## GaMg2 [Cmcm, orthorhombic]
r²SCAN results
bare conduction-electron plasma energy Ep: 6.79 eV
smallest principal value of unscreened ħω_p: 5.22 eV
lowest plasmon energy ħω_pl: 12.46 eV
LSPR quality factor −ε′/ε″ (λ = 633 nm): 1.1
fraction of incident sunlight absorbed by an opaque specimen: 19 %
VLT (10 nm film): 12 %

## Bi2MgSr [P4/nmm, tetragonal]
r2SCAN+rVV10 results
bare conduction-electron plasma energy Ep: 4.70 eV
smallest principal value of unscreened ħω_p: 0.30 eV
lowest plasmon energy ħω_pl: 1.69 eV
optical transparency window width ΔE above the plasmon: 0.00 eV
fraction of incident sunlight absorbed by an opaque specimen: 51 %
VLT (10 nm film): 48 %

## Sn3Pt4ZrSr2 [P-4m2, tetragonal]
r²SCAN results
bare conduction-electron plasma energy Ep: 3.14 eV
smallest principal value of unscreened ħω_p: 1.52 eV
lowest plasmon energy ħω_pl: 13.01 eV
LSPR quality factor −ε′/ε″ (λ = 633 nm): 0.16
fraction of incident sunlight absorbed by an opaque specimen: 45 %
VLT (10 nm film): 37 %

## HfNb3 [Immm]
r²SCAN results
bare conduction-electron plasma energy Ep: 6.31 eV
smallest principal value of unscreened ħω_p: 5.77 eV
lowest plasmon energy ħω_pl: 13.10 eV
LSPR quality factor −ε′/ε″ (λ = 633 nm): 0.63
fraction of incident sunlight absorbed by an opaque specimen: 31 %
VLT (10 nm film): 29 %

## Sc6RuIn2 [P-62m]
r²SCAN results
bare conduction-electron plasma energy Ep: 2.44 eV
smallest principal value of unscreened ħω_p: 1.52 eV
lowest plasmon energy ħω_pl: 12.89 eV
LSPR quality factor −ε′/ε″ (λ = 633 nm): 0.01
fraction of incident sunlight absorbed by an opaque specimen: 48 %
VLT (10 nm film): 37 %

## In4PtIrSr2 [Amm2, orthorhombic]
r²SCAN results
bare conduction-electron plasma energy Ep: 3.95 eV
smallest principal value of unscreened ħω_p: 3.01 eV
lowest plasmon energy ħω_pl: 11.78 eV
LSPR quality factor −ε′/ε″ (λ = 633 nm): 0.23
fraction of incident sunlight absorbed by an opaque specimen: 43 %
VLT (10 nm film): 33 %

## Zn3Ru [I4/mmm, tetragonal]
r²SCAN results
bare conduction-electron plasma energy Ep: 4.83 eV
smallest principal value of unscreened ħω_p: 4.38 eV
lowest plasmon energy ħω_pl: 15.55 eV
fraction of incident sunlight absorbed by an opaque specimen: 49 %
VLT (10 nm film): 30 %
hyperbolic bandwidth: 0.00 eV

## Rh4MgSe8 [F-43m, cubic]
r²SCAN results
bare conduction-electron plasma energy Ep: 1.60 eV
lowest plasmon energy ħω_pl: 19.93 eV
fraction of incident sunlight absorbed by an opaque specimen: 60 %
VLT (10 nm film): 30 %
mean ε2 over 800–2500 nm (interband only, no Drude term): 9.7

## Rh2PtInB [P4/mmm]
r²SCAN results
bare conduction-electron plasma energy Ep: 1.65 eV
smallest principal value of unscreened ħω_p: 1.45 eV
lowest plasmon energy ħω_pl: 20.92 eV
fraction of incident sunlight absorbed by an opaque specimen: 43 %
VLT (10 nm film): 17 %
hyperbolic bandwidth: 0.00 eV

## Al2Pd8S [C2/m, monoclinic]
r²SCAN results
bare conduction-electron plasma energy Ep: 3.57 eV
smallest principal value of unscreened ħω_p: 2.72 eV
lowest plasmon energy ħω_pl: 16.30 eV
LSPR quality factor −ε′/ε″ (λ = 633 nm): 0.02
fraction of incident sunlight absorbed by an opaque specimen: 43 %
VLT (10 nm film): 26 %

## Ga3Pt3Y [R-3, rhombohedral]
r²SCAN results
bare conduction-electron plasma energy Ep: 2.95 eV
smallest principal value of unscreened ħω_p: 2.78 eV
lowest plasmon energy ħω_pl: 13.66 eV
fraction of incident sunlight absorbed by an opaque specimen: 47 %
VLT (10 nm film): 21 %
hyperbolic bandwidth: 0.00 eV

## Pd4CuSb2 [P4/mmm]
r²SCAN results
bare conduction-electron plasma energy Ep: 6.61 eV
smallest principal value of unscreened ħω_p: 6.09 eV
lowest plasmon energy ħω_pl: 12.88 eV
LSPR quality factor −ε′/ε″ (λ = 633 nm): 0.80
fraction of incident sunlight absorbed by an opaque specimen: 33 %
VLT (10 nm film): 54 %